First-principles data

MnPt2 (I41/amd)
functional: r²SCAN
percent change of axes for 1 percent of volume (a): 0.32
percent change of axes for 1 percent of volume (c): 0.35

orthorhombic CaPtIn2 (Cmcm, #63)
functional: r²SCAN
percent change of axes for 1 percent of volume (a): 0.23
percent change of axes for 1 percent of volume (b): 0.42
percent change of axes for 1 percent of volume (c): 0.35

α-BeO
functional: r²SCAN
percent change of axes for 1 percent of volume (a): 0.34
percent change of axes for 1 percent of volume (c): 0.33

tetragonal Hf3Si2 (P4/mbm, #127)
functional: r²SCAN
percent change of axes for 1 percent of volume (a): 0.28
percent change of axes for 1 percent of volume (c): 0.44

LaRu2Ge2 (I4/mmm)
functional: r²SCAN
percent change of axes for 1 percent of volume (a): 0.25
percent change of axes for 1 percent of volume (c): 0.49

monoclinic ThTa2O7 (C2/m, #12)
functional: r²SCAN
percent change of axes for 1 percent of volume (a): 0.52
percent change of axes for 1 percent of volume (b): 0.21
percent change of axes for 1 percent of volume (c): 0.25

orthorhombic GdAlO3
functional: r²SCAN
percent change of axes for 1 percent of volume (a): 0.43
percent change of axes for 1 percent of volume (b): 0.32
percent change of axes for 1 percent of volume (c): 0.25

tetragonal Zn3BeSe4 (I-42m, #121)
functional: r²SCAN
percent change of axes for 1 percent of volume (a): 0.33
percent change of axes for 1 percent of volume (c): 0.33

hexagonal Ti2Co3Si (P63/mmc, #194)
functional: r²SCAN
percent change of axes for 1 percent of volume (a): 0.32
percent change of axes for 1 percent of volume (c): 0.35

tetragonal CaMn4Al8 (I4/mmm, #139)
functional: r²SCAN
percent change of axes for 1 percent of volume (a): 0.30
percent change of axes for 1 percent of volume (c): 0.39

monoclinic GaNbO4 (C2/m, #12)
functional: r²SCAN
percent change of axes for 1 percent of volume (a): 0.38
percent change of axes for 1 percent of volume (b): 0.28
percent change of axes for 1 percent of volume (c): 0.33

PtSi2 (Pnnm)
functional: r²SCAN
percent change of axes for 1 percent of volume (a): 0.13
percent change of axes for 1 percent of volume (b): 0.28
percent change of axes for 1 percent of volume (c): 0.59

monoclinic YSi2 (C2/m, #12)
functional: r²SCAN
percent change of axes for 1 percent of volume (a): 0.31
percent change of axes for 1 percent of volume (b): 0.21
percent change of axes for 1 percent of volume (c): 0.43

tetradymite-type Bi2Te2Se (R-3m)
functional: r2SCAN+rVV10
percent change of axes for 1 percent of volume (a): 0.17
percent change of axes for 1 percent of volume (c): 0.67

ZrNiGa (P-62m)
functional: r²SCAN
percent change of axes for 1 percent of volume (a): 0.33
percent change of axes for 1 percent of volume (c): 0.34

MgBeO2 (Pna21)
functional: r²SCAN
percent change of axes for 1 percent of volume (a): 0.38
percent change of axes for 1 percent of volume (b): 0.26
percent change of axes for 1 percent of volume (c): 0.37

hexagonal NdZn5 (P6/mmm, #191)
functional: r²SCAN
percent change of axes for 1 percent of volume (a): 0.36
percent change of axes for 1 percent of volume (c): 0.28

ilmenite-type ZnGeO3
functional: r²SCAN
percent change of axes for 1 percent of volume (a): 0.26
percent change of axes for 1 percent of volume (c): 0.49

hexagonal YZnSn (P63/mmc, #194)
functional: r²SCAN
percent change of axes for 1 percent of volume (a): 0.22
percent change of axes for 1 percent of volume (c): 0.55

velikite (Cu2HgSnS4)
functional: r²SCAN
percent change of axes for 1 percent of volume (a): 0.33
percent change of axes for 1 percent of volume (c): 0.34

tetragonal Co2O(PO4) (I41/amd, #141)
functional: r2SCAN+U
percent change of axes for 1 percent of volume (a): 0.22
percent change of axes for 1 percent of volume (c): 0.57

6R-CaSi2 (R-3m, #166)
functional: r²SCAN
percent change of axes for 1 percent of volume (a): 0.26
percent change of axes for 1 percent of volume (c): 0.48

B-type Sc2O3 (C2/m)
functional: r²SCAN
percent change of axes for 1 percent of volume (a): 0.45
percent change of axes for 1 percent of volume (b): 0.29
percent change of axes for 1 percent of volume (c): 0.27

rhombohedral Ba2ZnTeO6 (R-3m, #166)
functional: r²SCAN
percent change of axes for 1 percent of volume (a): 0.35
percent change of axes for 1 percent of volume (c): 0.30

PrBi2O4I (P4/mmm)
functional: r²SCAN
percent change of axes for 1 percent of volume (a): 0.18
percent change of axes for 1 percent of volume (c): 0.64

tetragonal Ti5Ga3 (I4/mcm, #140)
functional: r²SCAN
percent change of axes for 1 percent of volume (a): 0.30
percent change of axes for 1 percent of volume (c): 0.40

BaTb2PdO5 (P4/mbm)
functional: r²SCAN
percent change of axes for 1 percent of volume (a): 0.36
percent change of axes for 1 percent of volume (c): 0.28

monoclinic BaIn2O4 (P21/m, #11)
functional: r²SCAN
percent change of axes for 1 percent of volume (a): 0.27
percent change of axes for 1 percent of volume (b): 0.39
percent change of axes for 1 percent of volume (c): 0.34

CsScCl3 (P63/mmc)
functional: r2SCAN+rVV10
remark: In frozen waves, with the same functional and other k-points, the mode nearest to the one at 273 cm⁻¹ lies at 291, so that frequency is doubtful
percent change of axes for 1 percent of volume (a): 0.41
percent change of axes for 1 percent of volume (c): 0.18

Zn4SeS3 (R3m)
functional: r²SCAN
percent change of axes for 1 percent of volume (a): 0.34
percent change of axes for 1 percent of volume (c): 0.33

hexagonal Zr5InPb3 (P63/mcm, #193)
functional: r²SCAN
percent change of axes for 1 percent of volume (a): 0.33
percent change of axes for 1 percent of volume (c): 0.34

orthorhombic PrOs2B2 (Fddd, #70)
functional: r²SCAN
percent change of axes for 1 percent of volume (a): 0.25
percent change of axes for 1 percent of volume (b): 0.31
percent change of axes for 1 percent of volume (c): 0.43